Relaxed structures from a DFT study of Zn on Hf's site near the interface of amorphous HfO2 on amorphous In3GaZn2O8

They can include metastable forms and reference structures, such as a clean host or a free molecule. Learned potentials proposed many of the starting structures, and made any amorphous part.

A periodic cell (Ga20Hf79In60O320Zn41, charge -1, net moment 1 μB), relaxed in HSE06:
520
Lattice="11 11 0 -11 11 0 0 0 26.6804" pbc="T T T"
In 1.649 9.265 0.213
O 4.3 5.785 0.317
O 4.293 16.769 0.312
In 1.686 20.252 0.278
O 4.986 11.063 0.52
O -6.023 11.061 0.564
O -7.557 8.29 0.704
O 3.412 8.306 0.697
Ga 0.77 4.107 0.768
Ga 0.813 15.072 0.755
In -1.425 1.851 0.942
O -0.534 5.427 0.935
O -0.508 16.398 0.908
In -1.379 12.805 0.953
O 0.351 7.817 1.098
Zn -5.984 12.918 1.134
Zn 5.046 12.923 1.084
O 0.396 18.78 1.118
O -4.009 5.322 1.44
Zn -4.126 7.417 1.446
Zn 6.878 7.429 1.429
O -3.998 16.338 1.444
O -3.608 9.681 1.456
O 7.414 9.677 1.463
O -2.163 18.364 1.544
O -2.181 7.372 1.573
In -1.427 9.413 1.773
In -1.423 20.411 1.792
O 0.556 2.609 1.918
In 4.807 9.532 1.924
O 0.668 10.238 1.881
In 1.899 11.951 1.906
O 0.583 13.586 1.918
O 0.659 21.215 1.904
O 1.896 5.086 1.98
In -6.179 9.524 1.957
In -9.154 11.954 1.965
O 1.917 16.062 1.974
In 3.623 6.548 2.091
In 3.64 17.526 2.097
Zn -3.826 11.431 2.259
Zn 7.181 11.427 2.274
In -2.12 16.282 2.342
In -2.139 5.29 2.361
Ga 0.687 6.493 2.388
O 3.545 13.172 2.426
Ga 0.714 17.458 2.402
O -1.803 11.419 2.489
O 9.204 11.432 2.483
O -7.489 13.165 2.454
O -4.588 13.306 2.527
O 6.416 13.299 2.517
Zn 5.92 15.144 2.471
Zn -5.078 15.155 2.463
O -1.863 3.228 2.78
O -5.661 7.636 2.773
O 5.339 7.648 2.754
O -1.846 14.22 2.78
O -7.928 10.414 2.928
O 3.086 10.431 2.916
O 2.079 7.387 3.247
Zn 2.989 3.848 3.267
Zn 3 14.825 3.279
O 2.098 18.363 3.262
O 4.575 5.058 3.443
O -5.26 10.72 3.545
O 5.746 10.711 3.53
O 4.58 16.048 3.457
O -0.538 6.001 3.658
In 1.494 9.279 3.674
O -0.533 16.99 3.653
In 1.497 20.249 3.7
Zn 4.194 11.858 3.835
O -0.776 9.114 3.875
Zn -6.825 11.846 3.851
O -0.778 20.107 3.888
In -0.017 3.358 4.001
Zn -3.251 13.437 3.974
Zn 7.74 13.44 3.979
In -0.015 14.345 4.006
O -3.121 16.628 4.245
O 0.644 1.279 4.308
O -3.133 5.632 4.254
O 0.631 12.282 4.325
In -1.089 11.121 4.529
In 9.914 11.128 4.523
In -5.264 6.587 4.677
In 5.739 6.587 4.662
In -1.798 7.407 4.67
In -1.794 18.394 4.679
O 1.83 3.989 4.771
O 1.829 14.994 4.769
O -3.756 8.11 4.862
O 7.249 8.105 4.856
O -3.018 11.683 4.956
O 7.982 11.681 4.955
In 6.601 9.945 5.308
In -4.402 9.95 5.316
O -7.555 12.309 5.523
O 3.449 12.322 5.501
O -1.203 3.68 5.646
O 3.802 6.902 5.663
O -9.184 9.296 5.749
O 1.813 9.305 5.728
O -3.935 14.092 5.7
O 7.061 14.097 5.703
O -1.204 14.675 5.653
O 3.8 17.902 5.683
Ga -2.918 4.659 5.864
Ga -2.914 15.656 5.859
In 2.601 5.246 6.229
In 2.592 16.244 6.239
O -6.29 9.705 6.321
O 4.709 9.709 6.297
In -9.494 12.096 6.265
In 1.509 12.091 6.258
O -4.692 5.526 6.368
O -4.69 16.521 6.358
Ga -7.678 8.466 6.52
Ga 3.319 8.47 6.495
O -0.38 11.013 6.542
O 10.625 11.014 6.534
O -1.12 7.908 6.553
O -1.11 18.898 6.56
Ga -6.761 11.398 6.927
Ga 4.243 11.405 6.901
Zn -5.488 14.585 6.882
Zn 5.509 14.597 6.901
Zn 0.295 9.154 6.978
In -3.38 12.413 6.969
In 7.611 12.411 6.971
Zn 0.294 20.155 6.992
O -3.59 10.349 7.203
O 7.402 10.344 7.205
O -5.443 12.557 7.415
O 5.553 12.565 7.404
O 3.842 4.247 7.502
O -2.188 5.292 7.464
O 1.03 5.48 7.5
O 3.836 15.264 7.519
O -2.189 16.288 7.464
O 1.013 16.485 7.505
In -0.424 3.949 7.668
In -0.433 14.944 7.678
O 0.848 2.221 7.937
Ga -1.851 7.024 7.949
O -8.274 11.265 7.936
O 2.729 11.265 7.905
O 0.847 13.222 7.934
Ga -1.833 18.013 7.96
O -1.92 2.289 8.07
O -1.924 13.282 8.094
Zn -4.635 6.053 8.19
O 2.817 8.09 8.229
Zn -4.612 17.028 8.186
O 2.809 19.097 8.252
In -0.675 11.562 8.593
In 10.299 11.559 8.585
O -3.456 7.548 8.753
O -4.648 15.049 8.819
O 6.343 15.079 8.823
O -3.445 18.521 8.753
O 0.498 9.744 8.863
O 0.472 20.745 8.878
Zn 1.498 6.693 8.99
Zn 1.487 17.698 8.995
In 7.034 9.612 9.091
In -3.955 9.66 9.098
O -0.574 6.99 9.277
O -0.572 17.998 9.309
Zn -5.574 12.289 9.43
Zn 5.431 12.283 9.42
Zn -8.861 12.897 9.38
Zn 2.14 12.911 9.372
In 4.324 4.436 9.549
In 2.644 9.756 9.522
In -8.378 9.757 9.557
O -5.982 10.359 9.608
O 5.022 10.355 9.579
In 4.321 15.454 9.572
O -1.933 10.016 9.731
O 9.033 10.02 9.74
O -3.702 12.186 9.732
O 7.302 12.247 9.726
In -2.968 3.343 9.757
O -0.945 4.199 9.791
In -2.975 14.321 9.778
O -0.967 15.207 9.803
O -5.72 6.418 9.852
O 5.294 6.378 9.851
O -7.001 13.431 9.915
O 4.002 13.437 9.884
O 2.686 5.615 10.264
Ga -0.462 8.774 10.258
O 2.672 16.64 10.268
Ga -0.494 19.782 10.28
O -0.571 1.164 10.541
O -0.55 12.174 10.557
O 1.33 7.992 10.706
O 2.341 11.419 10.731
O 1.363 19.034 10.722
Ga -1.168 5.87 10.768
O -8.675 11.418 10.773
Ga -1.189 16.876 10.8
In -3.976 7.052 11.001
In -3.983 18.005 11.031
O -2.966 5.259 11.15
O 1.669 2.927 11.209
In 3.805 7.129 11.169
O 6.649 9.025 11.155
O -4.293 9.09 11.184
O 1.667 13.924 11.213
O -2.968 16.222 11.215
In 3.784 18.169 11.161
O -1.801 7.633 11.31
In -2.456 11.523 11.254
In 8.514 11.553 11.261
O -1.835 18.633 11.335
O 3.577 9.101 11.532
In -0.372 2.995 11.597
O -7.398 9.134 11.584
Ga -5.804 10.105 11.579
Ga 5.174 10.082 11.556
In -0.384 14.021 11.608
O -2.466 2.683 11.771
O -2.49 13.644 11.773
Zn -10.245 11.346 11.865
Zn 0.801 11.382 11.871
In 3.612 12.887 11.915
In -7.418 12.885 11.954
In 2.062 4.744 12.128
O -0.153 9.674 12.093
O 4.079 15.058 12.095
In 2.056 15.756 12.127
O -0.193 20.65 12.097
O -0.105 5.189 12.168
O 5.467 11.845 12.2
O -5.521 11.874 12.248
O -6.922 15.02 12.171
O -0.092 16.204 12.163
O 5.419 6.713 12.575
O -5.562 6.769 12.554
In 1.371 8.309 12.781
In 1.336 19.29 12.809
Zn -2.897 4.214 12.894
O 8.096 10.663 13.044
Zn -2.895 15.139 12.967
In -1.823 8.707 13.08
O -2.773 10.658 13.09
In -1.868 19.739 13.118
O -0.141 1.486 13.19
O 2.614 6.554 13.172
O -0.146 12.562 13.218
O 2.649 17.585 13.185
Ga 4.993 5.065 13.34
Ga 5.012 16.104 13.251
O 2.685 11.913 13.524
O -8.319 11.981 13.62
O 5.24 9.819 13.651
O -5.732 9.859 13.696
O 6.441 15.119 13.75
O -0.254 7.453 13.847
O -0.284 18.439 13.82
O -4.527 15.172 13.898
O 1.265 3.908 13.975
Zn -5.103 8.041 14.05
Zn 5.886 8.013 14.026
O 1.293 14.908 13.955
O -3.244 7.695 14.091
O -3.261 18.668 14.125
Hf 6.396 11.386 14.218
Hf -4.603 11.46 14.235
O -1.753 4.56 14.416
Hf 0.007 5.552 14.385
Zn -7.567 10.322 14.388
Zn 3.429 10.306 14.375
O -1.593 15.294 14.384
Hf -0.044 16.523 14.408
Zn -1.204 11.446 14.455
O 2.281 8.729 14.637
Hf 1.322 13.003 14.648
Hf 1.225 2.007 14.71
O 2.241 19.746 14.699
Zn 9.808 11.731 14.761
O 5.29 12.932 15.036
O 4.373 16.308 14.994
O 4.34 5.319 15.051
O -5.718 12.955 15.127
O 0.416 10.799 15.275
O -2.861 11.724 15.309
Hf 3.15 6.988 15.379
O -10.456 10.962 15.437
O 8.094 11.387 15.442
Hf 3.161 17.953 15.361
Zn -2.697 6.725 15.602
O -0.515 2.431 15.703
O -6.122 8.006 15.713
O 4.883 8.016 15.71
Hf 5.892 14.876 15.727
Zn -2.786 17.735 15.708
O 1.498 5.905 15.855
Hf -5.027 14.943 15.876
O 1.492 16.877 15.856
O 5.807 10.769 16.145
O 2.73 13.482 16.073
O -5.039 10.784 16.201
O 0.166 13.395 16.21
Zn -1.542 14.522 16.236
O -1.033 17.114 16.169
O -0.981 5.945 16.256
O 3.035 10.78 16.282
O -8.499 13.372 16.265
O 7.553 13.78 16.349
O -3.986 5.42 16.385
O -7.793 10.691 16.355
Hf -1.719 3.872 16.454
O -3.411 13.92 16.502
O -4.197 16.617 16.564
Hf -9.597 9.718 16.696
Hf 1.308 9.755 16.697
Hf -6.635 12.27 16.846
Hf 4.313 12.282 16.802
O -3.398 7.952 17.054
O 7.596 8.05 17.117
Hf 5.771 9.029 17.227
O 2.453 7.87 17.287
O -0.233 8.278 17.345
Hf -5.196 8.979 17.3
Hf -3.213 11.976 17.276
O 4.879 14.387 17.343
O 2.55 18.85 17.307
Hf 7.8 11.943 17.362
O -6.287 14.418 17.374
O -0.198 19.328 17.422
O 0.139 4.123 17.623
Hf 1.581 14.151 17.628
O -0.202 15.258 17.648
Hf 0.428 17.331 17.585
Hf 0.639 6.43 17.664
O -1.569 10.687 17.654
O 9.502 10.709 17.705
Hf 2.002 3.318 17.941
O -2.365 4.633 18.242
O -1.754 2.074 18.305
Hf -1.984 8.801 18.308
O -5.046 12.313 18.319
O 5.9 12.28 18.304
Hf -3.953 5.982 18.363
O -5.712 7.33 18.409
O -2.643 15.686 18.445
Hf -1.961 19.852 18.383
O 5.221 7.48 18.473
O 4.45 9.973 18.533
O -9.6 10.621 18.514
O 1.185 10.709 18.471
O -1.939 12.988 18.479
Hf -4.139 17.185 18.489
O -3.791 10.028 18.558
O 7.209 10.11 18.561
O 3.194 12.975 18.559
O 1.949 16.011 18.628
O 2.181 5.187 18.733
O -6.437 9.815 18.75
O -7.613 12.904 18.712
O 0.897 2.121 19.105
O 0.677 13.125 19.136
Hf -7.516 8.067 19.194
Hf -0.446 0.542 19.262
Hf 3.526 8.252 19.411
Hf -0.746 11.533 19.393
Hf 5.144 13.997 19.394
Hf -1.063 14.671 19.44
Hf -0.946 3.667 19.462
O -0.332 5.873 19.525
O -2.692 7.161 19.473
Hf -5.804 14.032 19.468
O 6.039 15.768 19.452
O -5.16 15.889 19.484
O -0.409 16.976 19.529
O -2.736 18.277 19.551
O 1.457 7.74 19.754
O 1.467 18.736 19.797
O -0.947 9.38 19.938
Hf 5.861 10.813 20.049
Hf 2.364 11.747 20.005
O -0.954 20.52 20.035
Hf -8.349 11.576 20.106
Hf -4.74 11.037 20.162
O -4.227 13.331 20.546
O 6.715 13.307 20.496
Hf 1.477 16.744 20.546
O 3.624 17.528 20.513
Hf 1.516 5.808 20.643
O 4.377 12.095 20.647
O -2.469 15.585 20.624
O -1.102 1.873 20.746
O 3.59 6.65 20.672
O 2.622 9.781 20.737
O -2.272 4.457 20.789
O -8.01 9.592 20.791
O -6.431 12.074 20.785
O -1.287 13.071 20.846
O 5.001 9.118 20.902
O 0.523 3.981 21.023
O -2.962 10.898 21.012
O -10.207 11.125 21.005
O 0.524 11.217 21.032
Hf -1.735 6.353 21.145
O 4.255 14.704 21.131
O 0.336 15.072 21.052
Hf -1.719 17.373 21.142
Hf 0.629 9.097 21.218
O -6.756 14.712 21.166
Hf 0.76 20.049 21.249
O 7.255 10.638 21.44
O -5.133 9.674 21.695
O -8.653 12.92 21.678
O 2.206 12.986 21.668
O 0.076 6.98 21.895
Hf 7.357 14.458 21.925
O 0.082 18.021 21.912
Hf -3.481 14.459 22.01
Hf 0.402 2.143 22.06
O -3.013 7.646 22.059
Hf 0.251 13.203 22.116
O -2.962 18.622 22.136
Hf 4.393 5.535 22.195
Hf 4.353 16.515 22.153
O -4.624 5.209 22.383
O -4.597 16.176 22.431
O 2.241 16.667 22.449
O 2.252 5.653 22.537
Hf -3.053 9.598 22.525
Hf 3.851 9.174 22.582
Hf 4.056 13.178 22.614
Hf -6.958 9.243 22.66
Hf 8.19 9.545 22.693
Hf -6.875 13.219 22.69
O 1.917 8.577 22.832
O -0.943 9.403 22.755
O -0.785 20.438 22.811
O 2.01 19.595 22.859
O -2.146 16.31 23.021
O -2.146 5.459 23.082
O 4.151 11.073 23.093
O -6.201 7.374 23.19
O -6.97 11.16 23.206
O -4.816 13.366 23.244
O 6.095 13.361 23.247
O -2.26 2.684 23.268
O 4.77 7.399 23.262
O -2.15 13.643 23.361
O 4.048 4.12 23.641
O 3.982 15.083 23.596
O 0.618 0.699 23.737
O 0.507 11.695 23.708
O 0.339 3.247 23.798
Hf -3.777 6.621 23.767
Hf 1.308 6.872 23.818
O 0.385 14.286 23.847
Hf -3.733 17.574 23.801
Hf 1.352 17.885 23.766
O -2.526 10.924 24.196
O -3.818 8.648 24.272
O 7.279 8.639 24.295
O 8.589 10.946 24.264
Hf -1.368 4.244 24.528
O 3.139 12.848 24.532
Hf -0.622 10.241 24.602
O -7.816 12.971 24.645
Hf -1.323 15.265 24.604
Hf -3.515 12.734 24.727
Hf 7.455 12.742 24.664
Hf -0.501 21.281 24.691
O -7.169 9.243 24.832
O 3.72 9.238 24.836
O -0.095 5.91 24.92
O 6.098 11.188 24.926
O -0.051 16.942 24.903
O -5.269 5.835 24.997
O 5.768 5.867 25.028
O 2.778 6.334 25.046
O -4.94 11.248 24.973
O 2.814 17.32 24.995
O 0.509 8.521 25.204
Hf 4.092 11.155 25.24
O 0.576 19.54 25.248
Hf 1.105 1.961 25.276
Hf -6.941 11.195 25.304
Hf 1.104 12.889 25.258
O -2.537 17.21 25.436
O -3.004 3.516 25.519
O -2.628 6.244 25.48
O -3.002 14.538 25.544
Hf 3.788 4.343 25.602
Hf -6.524 7.399 25.584
Hf 4.461 7.418 25.574
Hf 3.805 15.343 25.563
Hf -3.766 9.887 26.046
Hf 7.277 9.913 26.067
O -0.208 0.622 26.195
O -0.462 3.168 26.211
O -1.772 9.156 26.183
O -0.228 11.552 26.158
O -0.44 14.119 26.225
O -1.712 20.168 26.214
O 2.089 3.571 26.292
Zn -4.277 4.728 26.305
Hf -1.022 7.126 26.339
O 5.239 14.185 26.34
O 2.129 14.514 26.27
Zn -4.308 15.704 26.333
Hf -0.958 18.139 26.349
O -5.775 14.213 26.418
O -8.684 11.313 26.515
O 2.328 11.319 26.482
O -5.004 8.314 26.6
O 5.988 8.353 26.581
O -3.087 11.965 26.646
O 7.888 11.98 26.636
